Simulation summary

| compound | symmetry | system | method | result |
|---|---|---|---|---|
| Ba2Au3Si | Pmm2 | Ag substituting for Au (next to 2 Si), 1 in 12 | LDA | electronic DOS in a window of about ±0.4 eV centered on the Fermi energy 0.554 states/eV per atom |
| GdV4Mn3O12 | Im-3 | - | HSE06 | electronic DOS in a window of about ±0.4 eV centered on the Fermi energy 0.000 states/eV per atom; largest on-site spin moment 7.022 μB |
| Rh2NiZn3 | P-3m1 | - | HSE06 | electronic DOS in a window of about ±0.4 eV centered on the Fermi energy 0.291 states/eV per atom |
| Ru3Co3Ge2Si4 | Amm2 | neutral Ru vacancy (next to 2 Co, 4 Ge, 4 Ru and 4 Si), 36-atom cell | r²SCAN | electronic DOS in a window of about ±0.4 eV centered on the Fermi energy 0.314 states/eV per atom; spin polarization P close to the Fermi level 31.41 %; total spin moment per cell 7.962 μB; largest on-site spin moment 1.112 μB |